Formula; Space group; System; Theory; Remark; Result
hydroxylated m-ZrO₂(001), OH_br density = 7.5 nm⁻² (br = bridging); -; reaction O-H* + HfCl4 → O-HfCl3* + HCl (first ligand exchange), 1.07 nm² surface cell; r2SCAN+rVV10; not checked against measurements; "pre-reaction adsorption energy, negative when bound -2.75 eV; energy of reaction between isolated reactants and isolated products -1.59 eV; reaction energy ΔE, separated reactants → separated products, at the most favorable site found -2.08 eV; pre-desorption reaction energy, from separated reactants to adsorbed products -2.14 eV; ΔE_des of the gaseous product 0.55 eV"
layered hexagonal (held flat) ZnO with Mg on 66.7% of the cation sites; -; clamped to the wurtzite phase's (0001) plane at 0% biaxial strain, one quasi-random Mg32Zn16O48 cell; PBEsol; not checked against measurements; relative energy (wurtzite film = 0) 136.1 meV per formula unit
monoclinic HfO2; P21/c; F on O's site next to a vacancy of Hf, charge -3, on the O site with 3 Hf at 2.04 to 2.14 Å, atom: Hf with 6 O at 2.05 to 2.23 Å and 1 F at 2.16 Å, 2.2 Å from the defect; PBEsol ΔSCF on r2SCAN geometries; "such values missed their lab check, which had only other elements; the frozen core may make Hf's shifts 10 to 20% too large"; binding-energy shift of the Hf 4f photoemission peak from its position in the defect-free material -0.38 eV
disilicon dinitride oxide; Cmc2₁, no. 36; vacant N site (Va_{N}), net spin moment: 0 μB for charge +1, 1 μB for charge 0; DD-r2SCAN; "the same atoms are lower as another defect; such values missed their lab check"; "Eem^vert (e⁻ capture, initial q = +1) 2.72 eV; vertical optical transition energy for electron ionization at q = 0 5.62 eV; vertical emission energy for recombination of a valence band hole with the defect in charge state 0 2.43 eV; vertical absorption energy for exciting a valence band electron to the defect at charge +1 5.33 eV"
bare W(110) surface; -; reaction Ti(NMe2)4 → Ti(NMe2)3* + NMe2* (Ti(NMe2)4 = tetrakis(dimethylamido)titanium), 1.13 nm² slab cell, gas phase at 10 Pa; transition-state theory on rev-vdW-DF2//r2SCAN+rVV10; "this method missed its lab check on sticking probabilities; the product can fall back, so it assumes a further step that takes 1 s; with estimated vibrations"; "log10 of the site-normalized net reaction rate in s⁻¹ at 150 °C, with competing channels neglected -2.7; log10 of the site-normalized net reaction rate in s⁻¹ at 250 °C, with competing channels neglected -2.2; log10 of the site-normalized net reaction rate in s⁻¹ at 350 °C, with competing channels neglected -1.9; log10 of the site-normalized net reaction rate in s⁻¹ at 450 °C, with competing channels neglected -1.6"
amorphous InGaZnO4 of low density (4.75 g/cm³); -; "In atom (with a share of the trapped electrons; neighbours O at 2.01, 2.18 and 2.21 Å; nearest metal In at 2.77 Å; 2.19 Å from the defect) at an O vacancy (charge 0; the missing O was bonded to 2 In and 1 Zn; nearest metals In at 2.1 Å, In at 2.2 Å, Zn at 2.5 Å, Zn at 2.8 Å and Zn at 3.6 Å)"; HSE06 ΔSCF on r2SCAN geometries; "not checked against measurements; a learned potential made the glass"; XPS chemical shift ΔEb of the In 3d level relative to its mean in the defect-free film 0.07 eV
pair of neutral S and Mo atoms in vacuum; -; state: lowest found, energy reference: free atoms; scalar-relativistic MP2; not checked against measurements; "potential energy of interaction with the atoms 0.2 Å apart 12042.8 eV; potential energy of interaction with the atoms 0.3 Å apart 4839.9 eV; potential energy of interaction with the atoms 0.35 Å apart 3372.7 eV; potential energy of interaction with the atoms 0.4 Å apart 2402.9 eV; potential energy of interaction with the atoms 0.45 Å apart 1710.0 eV; potential energy of interaction with the atoms 0.5 Å apart 1247.0 eV"
HfZrO4; P-1; Al on Hf's site, an ordered alloy, in the growth that favours it most, with chemical potentials relative to the elements of -6.62 eV for Al and -9.21 eV for Hf; r2SCAN with HSE06 band edges; not checked against measurements; "formation energy in the +1 charge state with the Fermi level at the valence band maximum 1.71 eV; formation energy in the -1 charge state with the Fermi level at the valence band maximum 3.79 eV; defect formation energy at mid-gap 1.10 eV"
antipolar orthorhombic (Pbca) ZrO2 with Ge on 12.5% of the cation sites, with the dopants clustered on neighbouring sites; -; fully relaxed Zr₂₈Ge₄O₆₄ supercell; HSE06 on r2SCAN+rVV10 geometries; not checked against measurements; calculated band gap (counting any defect levels) 5.05 eV
pristine Rh(111); -; "N atom (in C2H6NSi; bonded to 2 C and Si) of reacted SiH3(NMe2) (split into C2H6NSi (on Rh) and 3 × H (on Rh)), adsorbate coverage of 1.01 per nm²"; r2SCAN ΔSCF on r2SCAN+rVV10 geometries; "its lab check passed, but had no case like this; other products may be lower"; N 1s core-level binding energy relative to EF (calibrated against one experimental peak) 398.31 eV
gallium antimonide; F-43m, no. 216; Shockley partial of 30° character, Burgers vector 1/6⟨112⟩, line along ⟨110⟩, glide plane (111), core structure: glide set, with its core atoms paired along the line, dipole array with cores 21 Å apart; r2SCAN; not checked against measurements; "minimum Ga-Sb bond length in the Sb core 2.61 Å; max. Ga-Sb bond length, Sb core 2.76 Å; d_Sb-Sb (Sb core) 2.93 Å"
NH₂NH* on Cl-precovered Mo(110), 8.9 Cl nm⁻²; -; surface cell area 1.12 nm²; r2SCAN+rVV10//rev-vdW-DF2; "the same calculation in rev-vdW-DF2 missed its lab check on clean surfaces; the layer rearranges into a higher form than its reference, and a lower one may exist"; "formation energy relative to NH₃(g) and H₂(g) 1.19 eV; ΔE_ads relative to the clean surface (positive = weaker adsorption) 1.54 eV"
4H-silicon carbide; -; N interstitial (Nᵢ), 4H structure, net charge -1; r2SCAN; -; "Bader charge of one C atom 2.6 Å from the defect center -2.72 e; Bader charge of one C atom 2.7 Å from the defect center -2.71 e; C Bader charge averaged over 2 atoms located 2.9 Å from the center of the defect -2.77 e; Bader charge of one Si atom 2.9 Å from the defect center 2.74 e; Bader charge of one C atom 3.2 Å from the defect center -2.73 e; Bader charge of one Si atom 3.2 Å from the defect center 2.72 e"
model 2 of the polar SiO₂/4H-SiC interfaces; -; "C atom (bonded to 4 Si at 1.89 to 1.94 Å; 1.9 Å from the defect's centre; 1.3 Å into the 4H-SiC from the interface at the Si face (0001) of 4H-SiC) at a Si dangling bond (backed by three C) (charge 0; spin moment 1 μB; 0.8 Å into the 4H-SiC from the interface at the Si face (0001) of 4H-SiC) in a stack"; PBEsol ΔSCF on HSE06 geometries; "atoms' shifts narrowly missed their lab check; one small model of the interface; the mean of any spin-split line"; ΔEB(C 1s) relative to the same atom in the defect-free system 0.07 eV
model native oxide of Cu: Cu₂O(100), bridging OH coverage 5.6 per nm²; -; WF6 adsorbed, 1.43 nm² slab cell, gas phase at 10 Pa; transition-state theory on rev-vdW-DF2//r2SCAN+rVV10; not checked against measurements; log10 θeq of the intact molecule at 250 °C, neglecting reactions -9.6
gaseous GaF3; -; name: gallium trifluoride; ωB97M-V//ωB97X-D3(BJ); "not checked against measurements; unsure, as CCSD(T) disagrees"; adiabatic IP 13.82 eV